Computed values

compound, case, theory, remark, adsorption energy of the reactant before it reacts (negative values mean binding) [eV], "net reaction energy including product desorption, from separated reactants to separated products [eV]", "best-site reaction energy including product desorption, from separated reactants to separated products (best of the sites found) [eV]", "pre-desorption reaction energy, from separated reactants to adsorbed products [eV]"
"OH-terminated α-cristobalite SiO₂(101), 4.9 single SiOH/nm²", "reaction O-Ni(dmamp)* + H2O → O-Ni(OH)* + Hdmamp (co-reactant's ligand exchange; following O-H* + Ni(dmamp)2 → O-Ni(dmamp)* + Hdmamp; the grafted Ni is bonded to one O and one OH of the surface; dmamp = 1-dimethylamino-2-methyl-2-propoxo), slab model with a 1.63 nm² lateral cell", RPBE//r²SCAN+rVV10, not checked against measurements; its electronic state is in doubt; the reference surface isn't in its lowest form; the reference surface relaxed to a lower form, -0.35, 0.54, 0.29, 0.07